Calculations on the gas-phase dissociative ionization e⁻ + MgI(OH) → MgI⁺ + OH + 2 e⁻ with r2SCAN-D4//ωB97X-D3(BJ) (remark: not checked against measurements) yield a thermochemical threshold energy at 0 K of 11.94 eV.

With r2SCAN+rVV10, we obtain for HF adsorbed on hydroxylated α-Al<sub>2</sub>O<sub>3</sub>(0001), with 5.1 terminal OH and 5.1 bridging OH per nm² (coverage 0.73 per nm², reacted: split into F (on Al) and OH2 (with OH from the surface, unbound), 1 F-H bond opened) (remark: not checked against measurements; other products may be lower) a reactive adsorption energy from the gas (negative if exothermic) of -1.48 eV.